Computed values

Task: estimate the PBEsol result for HgMg3S4 (R3m).
Answer: Θ_D (elastic) 257.0 K

Q: What does r2SCAN give for Ga2Al2P3Sb (C2)?
A: The volume per atom is 22 Å3/atom.

Q: What does r²SCAN+SOC give for K2SeI4 (I4/mmm) (+2.25% shear strain between [001] and [110])?
A: The total energy per atom referenced to zero strain is 0.249 meV/atom and the shearing stress (τ) is 0.081 GPa.

Task: estimate the r²SCAN+SOC result for PbS3TeZn3 (#6).
Answer: formation energy per atom -0.7 eV atom⁻¹